First-principles data

| Formula | System | Method | Remark | Shift of the electron barrier (positive if the effective work function rises) [eV] |
|---|---|---|---|---|
| Ti vacancy in a stack of amorphous Ta2O5 between TiN(001) electrodes with 5.2 more O per nm² | in the interfacial atomic layer of the electrode at interface 1, 5 N and 1 O nearest neighbours, areal density 8.6×10¹³ cm⁻² | HSE06 hybrid DFT | one site in one model; only its sign was checked against measurements | 0.01 |
| Zr site occupied by Si in a stack of amorphous ZrO2 between two TiN(001) contacts with an extra 5.2 O per nm² | interface #1, 2.5 Å from the electrode's outermost atomic layer, first shell of 1 N and 6 O, 8.6×10¹³/cm² | LAK | one site in one model; includes a wider rearrangement of the stack; only its sign was checked against measurements | -0.01 |
| Ti site occupied by La in a stack of amorphous HfO2 between two TiN(001) contacts with an extra 5.2 O per nm² | interface #1, 1.2 Å from the electrode's outermost atomic layer, first shell of 5 N and 1 O, 8.6×10¹³/cm² | DFT (PBEsol) | one site in one model; includes a wider rearrangement of the stack; only its sign was checked against measurements | 0.13 |
| La_Ru in a Ru(0001)/amorphous Al2O3/Ru(0001) structure | in the interfacial atomic layer of the electrode at interface 1, 1 O and 9 Ru nearest neighbours, areal density 10.5×10¹³ cm⁻² | LAK | one site in one model; only its sign was checked against measurements | 0.16 |